Simulation summary

- Si (Fd3̄m), pure-edge Lomer dislocation with b = a/2⟨110⟩, Burgers vector 1/2⟨110⟩, line along ⟨110⟩, glide plane (001), core structure: 5/7 ring, dipole array with cores 19 Å apart: DFT (r2SCAN) (remark: not checked against measurements; the crystal between the cell's cores is strongly sheared; a wider core structure is lower) total dislocation energy per unit length, core plus elastic 1.163 eV/Å